Computed values

orthorhombic Ca2YTe3 [Immm]
functional: r²SCAN+rVV10
remark: metallic, and in good metals electrons carry most of the heat
Pugh's ductility index (B/G): 1.63
longitudinal acoustic velocity: 4.26 km/s
transverse elastic wave velocity v_t: 2.48 km/s
average speed of sound: 2.75 km/s
Debye temperature: 262 K
lower limit of lattice thermal conductivity: 0.53 W m-1 K-1

monoclinic Ag5BiSe5 [C2/m]
functional: r²SCAN
R(450 nm): 39 %
R(550 nm): 39 %
R(633 nm): 35 %
R(650 nm): 34 %

monoclinic In(NH3)2F3 [C2/m]
functional: r²SCAN+rVV10
d_NN(N–H): 1.02 Å
d_NN(H–F): 1.83 Å
d_NN(In–F): 2.07 Å

rhombohedral PrCo12B6 [R-3m]
functional: r²SCAN
total magnetization excluding 4f moments: 9.62 μB per formula unit
magnetic polarization J with 4f moments omitted: 0.59 T
percent spin polarization at the Fermi level excluding 4f moments: -27

orthorhombic LaMg7Ag5 [Imm2]
functional: r²SCAN
R(450 nm): 59 %
R(550 nm): 71 %
R(633 nm): 74 %
R(650 nm): 75 %

YMgPt2 [P4/mmm]
functional: r²SCAN
density of states at the Fermi energy: 0.37 per eV per atom

filled skutterudite CePt4Ge12
functional: r²SCAN
cell volume per atom: 19.0 A^3/atom

Mo5Cr4 [I4/mmm]
functional: r²SCAN
formation energy from the elements: 0.13 eV/atom

hexagonal TiAuGa [P63/mmc]
functional: r²SCAN
R(450 nm): 49 %
R(550 nm): 51 %
R(633 nm): 52 %
R(650 nm): 52 %

MnPt6Zn [P4/mmm]
functional: r²SCAN
cell volume per atom: 14.8 A^3/atom

hexagonal Sc2CSb [P63/mmc]
functional: r²SCAN
R(450 nm): 48 %
R(550 nm): 51 %
R(633 nm): 52 %
R(650 nm): 53 %

monoclinic Ag2Te2S [C2/m]
functional: HSE06
calculated band gap E_g: 0.00 eV

ZrRuGa [P-62m]
functional: r²SCAN
calculated band gap E_g: 0.00 eV

tetragonal YAgGa2Al [I-4m2]
functional: r²SCAN
calculated band gap E_g: 0.00 eV

tetragonal Sc2Rh4GaAl [P4/mmm]
functional: r²SCAN
average Bader volume per Sc atom: 9.2 Å3
average Bader volume per Rh atom: 19.9 Å3
average Bader volume per Ga atom: 12.9 Å3
average Bader volume per Al atom: 7.2 Å3

SrCa2CrF8 [Pmmm]
functional: r²SCAN+U
cell volume per atom: 13.7 A^3/atom

monoclinic CaMoO3 [C2/c]
functional: r²SCAN+U
density of states effective mass for electrons: 5.6 m_0
effective conduction band density of states (300 K): 3.3e+20 cm^-3
energy distance to the next-lowest conduction band with the same spin orientation: 0.01 eV
hole effective mass m_h*: 6.2 m_0
hole density-of-states effective mass: 10 m_0
effective density of states in the valence band at 300 K: 8e+20 cm^-3

spinel FeSc2S4
functional: r²SCAN
density of states effective mass for electrons: 1.1 m_0
effective conduction band density of states (300 K): 2.9e+19 cm^-3
energy distance to the next-lowest conduction band with the same spin orientation: 0.20 eV
hole effective mass m_h*: 1.9 m_0
hole density-of-states effective mass: 1.8 m_0
effective density of states in the valence band at 300 K: 6.3e+19 cm^-3

tetragonal Sc2ZrPdO [P4/mmm]
functional: r²SCAN
principal EFG component V_zz at the Sc site: -1.65 ×10²¹ V/m²
EFG asymmetry parameter η at the Sc site: 0.91
magnitude of e²qQ/h at the Sc site: 8.77 MHz
highest Sc NQR frequency: 1.71 MHz
principal EFG component V_zz at the Zr site: -2.19 ×10²¹ V/m²
EFG asymmetry parameter η at the Zr site: 0.00

Tl2CaMnCl6 [R-3]
functional: r²SCAN+U+rVV10
convex hull distance ΔE_hull: 19 meV atom⁻¹
density ρ: 4.44 g/cc
formation energy per atom including spin-orbit coupling: -1.745 eV/atom

orthorhombic La4Mg5Ge6 [Cmc21]
functional: r²SCAN
resistivity × MFP, worst axis: 338 ×10⁻¹⁶ Ω m²

Sr4Ir3C5 [C2/m]
functional: r²SCAN
NN C–C separation: 1.29 Å
d_NN(Ir–C): 1.95 Å
d_NN(Sr–C): 2.73 Å

orthorhombic BaH2I [Amm2]
functional: r²SCAN+rVV10
NN H–H separation: 0.75 Å
d_NN(Ba–H): 2.67 Å
d_NN(H–I): 3.22 Å

monoclinic Cs2ThBr8 [C2/m]
functional: r²SCAN+rVV10
electron m* at 3° relative to the a axis: 4.0 m_0
electron effective mass in a direction tilted 3 degrees from the perpendicular to the ab plane: 39 m_0

monoclinic Ba2YTe3 [C2/m]
functional: r²SCAN+rVV10
density of states at the Fermi energy: 0.36 per eV per atom

SmHoNCl3 [C2/m]
functional: r²SCAN+rVV10
density of states effective mass for electrons: 1.6 m_0
effective conduction band density of states (300 K): 5e+19 cm^-3
energy separation between the two lowest conduction bands: 1.42 eV
hole effective mass m_h*: 2.3 m_0
hole density-of-states effective mass: 7.5 m_0
effective density of states in the valence band at 300 K: 5.2e+20 cm^-3

tetragonal Zr2Al3 [P4/m]
functional: r²SCAN
cell volume per atom: 18.6 A^3/atom

Fr2FeSe2 [Ibam]
functional: r²SCAN+rVV10
mean Bader charge on francium atoms: 0.76 e
mean Bader charge on iron atoms: 0.87 e
mean Bader charge on selenium atoms: -1.20 e

tetragonal BYF (BaY2F8) [I-42m]
functional: r²SCAN shifted to the HSE06 gap
static refractive index n(0): 1.46
high-frequency dielectric constant ε_∞: 2.12
RI at 589 nm: 1.46
static electronic birefringence: 0.000
Δn at 589 nm: 0.000
Abbe coefficient: 91
expt.: BaY2F8 (monoclinic, C2/m): refractive index 1.51 (at 1000 nm, average over directions)

monoclinic ZrAgZn [C2/m]
functional: r²SCAN
occupation n_4d per Zr atom: 3.3
band center ε_4d − E_F of occupied Zr states: -1.54 eV
occupation n_4d per Ag atom: 9.8
band center ε_4d − E_F of occupied Ag states: -5.11 eV
occupation n_3d per Zn atom: 9.9
band center ε_3d − E_F of occupied Zn states: -7.31 eV

cubic SrCu3Cr4O12 [Im-3]
functional: r²SCAN+U
formation energy from the elements: -1.86 eV/atom

rhombohedral RhIr2Sn4 [R-3m]
functional: r²SCAN
bulk modulus B: 144 GPa